{"formula": "O(ads) on Rh(211) with an existing CH₂CHCH₂ coverage of 2.8 nm⁻²", "case": "1.07 nm² of surface per periodic cell", "xc": "RPBE//rev-vdW-DF2", "remark": "the same calculation in rev-vdW-DF2 missed its lab check on clean surfaces; the layer rearranges into a higher form than its reference, and a lower one may exist", "formation energy (against H2O(g) and H2(g)) [eV]": 1.00, "change in adsorption energy from the clean surface (positive if weaker) [eV]": 0.62}
{"formula": "COOH(ad) on a Mo(110) slab preloaded with 2.3 C5H4Et groups per nm²", "case": "1.75 nm² of surface per periodic cell", "xc": "RPBE//rev-vdW-DF2", "remark": "the same calculation in rev-vdW-DF2 missed its lab check on clean surfaces", "formation energy (against H2O(g), CH4(g) and H2(g)) [eV]": 2.16}
{"formula": "H adsorbed as a single atom on Ru(0001) carrying 1.9 C5H4CH3 fragments/nm²", "case": "1.59 nm² of surface per periodic cell", "xc": "r2SCAN+rVV10//rev-vdW-DF2", "remark": "the same calculation in rev-vdW-DF2 missed its lab check on clean surfaces", "formation energy (against H2(g)) [eV]": -0.77}
{"formula": "Ti(N(CH₃)₂)3 on Ti₅Si₃ (0001), Si/Ti-terminated", "xc": "rev-vdW-DF2", "remark": "this method missed its lab check; the program warned about an electronic state", "formation energy (against Ti(s), CH4(g), NH3(g) and H2(g)) [eV]": 1.08}